{"formula": "CaY3O2N2", "sg": "R-3m", "xc": "r2SCAN", "volume per atom [Å3/atom]": 14.2}
{"formula": "platinum telluride PtTe", "sg": "P6_3/mmc", "xc": "r2SCAN+rVV10", "principal plasma energy ratio ħω_p,mid/ħω_p,max": 0.75, "solar absorptivity of a planar surface [%]": 28, "luminous transmittance in daylight (10 nm film) [%]": 28, "negative of the ratio of the real to the imaginary part of the permittivity at 532 nm": 1.10, "spectral reflectance at 532 nm [%]": 72, "difference in reflectivity between polarization directions at a wavelength of 532 nm [points]": 5}
{"formula": "Ba4Zr2SnTeO12", "sg": "R3", "xc": "HSE06", "theoretical VBM–CBM gap [eV]": 3.29}
{"formula": "gadolinium aluminum tantalum oxide Gd3AlTa4O12", "sg": "Pm", "case": "(001) face", "xc": "r2SCAN", "γ_surf [J m⁻²]": 1.44}
{"formula": "RhGa8 intermetallic", "sg": "I4/mcm", "xc": "r2SCAN", "K0 [GPa]": 84}
{"formula": "YMg4Nb3 intermetallic", "sg": "P4/mmm", "xc": "r2SCAN", "volume per atom [Å3/atom]": 21.9}
{"formula": "LiCu5Al6Si11P20Se4", "sg": "P1", "xc": "HSE06", "volume per atom [Å3/atom]": 19.2}
{"formula": "magnesium copper silver antimonide Mg2CuAgSb2", "sg": "I-4c2", "case": "(110) face", "xc": "r2SCAN+rVV10", "γ_surf [J m⁻²]": 0.71}
{"formula": "KPb2Mg2V3O12", "sg": "I4_1/acd", "xc": "r2SCAN+U", "K0 [GPa]": 99}
{"formula": "K2Sn2O3", "sg": "R32", "case": "wavelength: 580, thickness: 600, diameter: 10, bias: 0.5, gap: HSE06, bands: semilocal", "xc": "a photodiode's simulation (drift-diffusion, with HSE06's gap and AMSET on r2SCAN's bands)", "quantum efficiency under 580 nm illumination [%]": 97}
{"formula": "TcRu", "sg": "Pmma", "xc": "r2SCAN", "volumetric mass density [g/cm^3]": 11.96, "energy relative to competing phases [meV per atom]": -15, "cohesive energy (E_coh) [eV/atom]": 6.36, "density of states at the Fermi level [per eV per atom]": 0.85}
{"formula": "WMoS4", "sg": "Pmma", "case": "(100) surface", "xc": "r2SCAN+D4", "ionization energy [eV]": 5.61}
{"formula": "lithium barium selenide Li4BaSe3", "sg": "R-3m", "xc": "r2SCAN+rVV10", "formation energy from the elements [eV/atom]": -1.64}
{"formula": "bismuth oxide Bi2O3", "sg": "C2/m", "xc": "r2SCANh", "optical permittivity ε_opt": 6.44, "minimum optical phonon frequency at q = 0 [1/cm]": -120, "maximum zone-center phonon frequency with LO-TO splitting [1/cm]": 568}
{"formula": "LaZn2Ga2 intermetallic", "sg": "I4/mmm", "xc": "PBEsol", "modulus of elasticity in shear [GPa]": 52, "Young's modulus of elasticity [GPa]": 130}
{"formula": "(10-11) CaPo surface", "sg": "P6_3/mmc", "xc": "r2SCAN+rVV10", "γ_surf [J m⁻²]": 0.67}
{"formula": "Y3NiRh2", "sg": "P-3m1", "case": "(11-20) surface, no spin", "xc": "r2SCAN", "electron work function [eV]": 3.44}
{"formula": "nickel oxide Ni13O14", "sg": "R-3", "case": "(10-11) face", "xc": "r2SCAN", "electron work function [eV]": 5.06}
{"formula": "zirconium silicide ZrSi2", "sg": "P4_2/nmc", "case": "(103) face", "xc": "r2SCAN", "electron work function [eV]": 4.78, "experiment": "ZrSi2 (Cmcm): work function = 3.95 eV"}
{"formula": "WCl3", "sg": "P-62m", "xc": "HSE06+D3", "theoretical VBM–CBM gap [eV]": 2.39}
{"formula": "titanium ruthenium oxide TiRuO4", "sg": "Cmmm", "xc": "SCAN", "formation energy from the elements [eV/atom]": -2.25}
{"formula": "molybdenum silicide Mo2Si", "sg": "I4/mcm", "case": "spin-orbit: if heavy", "xc": "isotropic Eliashberg theory in r2SCAN", "superconducting transition temperature from isotropic Eliashberg theory [K]": 5.1}
{"formula": "KSb3S5", "sg": "P2_1/c", "xc": "r2SCAN+rVV10", "volume per atom [Å3/atom]": 26.4}
{"formula": "LiAg4", "sg": "I4/m", "xc": "r2SCAN", "formation energy from the elements [eV/atom]": -0.10}